| Crystal | Space group | Case | lab value | Method | Shear elastic modulus [GPa] | Elastic modulus [GPa] |
|---|---|---|---|---|---|---|
| orthorhombic scandium rhodium arsenide ScRhAs | Pnma | - | - | r2SCAN | 70 | 183 |
| LiPN2 | I-42d | - | - | PBE | 99 | 239 |
| hexagonal palladium platinum tin germanide Pd3Pt3Sn2Ge | P-62m | - | - | r2SCAN | 42.4 | 118 |
| tetragonal ScSbTe | P4/nmm | spin-unpolarized | - | r2SCAN | 32 | 84 |
| rhombohedral Hf4B2O | R-3m | - | - | r2SCAN | 107 | 269 |
| rhombohedral TmPd5In4 intermetallic | R-3m | - | - | PBE | 29 | 80 |
| Pd2HgSn3 | R3m | - | - | r2SCAN | 20.8 | 57.9 |
| monoclinic RbBe2CN3 | C2 | - | - | r2SCAN+rVV10 | 40 | 103 |
| LuZn2 | Imma | - | - | r2SCAN | 53.3 | 131 |
| cubic yttrium iridium telluride YIrTe | F-43m | - | - | r2SCAN | 52 | 136 |
| CaBe4CN2 | P4/mmm | - | - | r2SCAN+rVV10 | 104 | 258 |
| LaPt | Cmcm | - | - | PBE | 22.2 | 61 |
| orthorhombic rubidium platinum selenide Rb2PtSe2 | Immm | - | - | r2SCAN+rVV10 | 18 | 45 |
| tetragonal LaTi2PtAl5 intermetallic | P4mm | - | - | r2SCAN | 64 | 160 |
| LiAlSi2O6 | C2/c | - | shear modulus 72 GPa (spodumene, single crystal, 298 K, isotropic aggregate value); LiAlSi2O6 (keatite type, P41212): Young's modulus 118 GPa (ceramic) | PBE | 74.2 | 187 |
| trigonal mercury platinum sulfide HgPt2S3 | P-3m1 | - | - | r2SCAN | 28 | 74 |